GGA-PBE run on AgCuPdSn (F-43m) finished: volume per atom = 16.8 Å³/atom
GGA-PBEsol run on Ce2BaSnO6 (R3), lattice parameters set to Ce2SnPbO6 values finished: calculated bandgap = 1.44 eV
LDA run on Tl2ClI (Amm2), -4.5% uniaxial deformation along [100] (remark: doubtful) finished: harmonic average of the effective mass of holes over crystal directions = 0.297 m₀
PBE+D3(BJ) run on Al4TeSeS2 (P3m1), -1.5% uniaxial deformation along [1-100] finished: average strain perpendicular to the loading direction = 0.340 %
LAK run on YGaN2 (P4/mmm) (remark: doubtful) finished: DOS near E_F (about ±0.2 eV) = 0.081 states/eV per atom
GGA-PBEsol run on Mn2PtPd (Pmmm), +3.6% uniaxial deformation along [100] finished: total magnetic moment per atom = 0.00 μB per atom
GGA-PBE run on vanadium pentoxide, nanosheet, +1.2% uniaxial strain along the shortest lattice vector finished: lattice parameter a = 3.629 Å, lattice constant b = 11.18 Å, average nearest-neighbour interatomic distance = 1.703 Å, separation of the outermost nuclei along the surface normal = 4.498 Å, shortest O–X distance (X in the first shell) = 1.578 Å, distance from O to its farthest first-shell neighbor = 2.002 Å
LDA run on germanium selenide, nanosheet, strained +1.5% along both in-plane axes finished: electron affinity = 4.63 eV
LDA run on MoSeTe (P-6m2) finished: volume per atom = 21.4 Å³/atom
GFN1-xTB (tight binding) run on zirconium trisulfide (P21/m) (remark: doubtful: it relaxed to a cell whose proportions differ from the given one's by over 8%) finished: volume per atom = 18.9 Å³/atom
PET-OMat-S (machine-learned potential) run on rhombohedral barium titanate, -1% uniaxial deformation along [0001] finished: E(ε) − E(0) = 0.845 meV per atom, uniaxial stress (+ tensile, − compressive) = -2.005 GPa
GGA-PBE run on LuBiAl2O6 (P4/mmm), at 2.5 GPa finished: softest optical mode frequency at q = 0 (negative if unstable) = -252.5 1/cm
SevenNet-l3i5 (machine-learned potential) run on Sc2YLuO6 (P3m1) finished: softest optical mode frequency at q = 0 (negative if unstable) = 69.79 1/cm
GLLB-SC run on GeSiO4 (C2), (001)-plane biaxial strain: -3% finished: calculated bandgap = 7.62 eV
r²SCAN run on ScGaN2 (R-3m), (10-10)-plane biaxial strain: +1% finished: E(ε) − E(0) = 2.493 meV per atom, avg. in-plane stress (+ = tension) = 3.879 GPa
r2SCAN+D3(BJ) run on CuSn2ZnO4 (P4mm), at 0.5 GPa finished: relative volume change = -1.232 %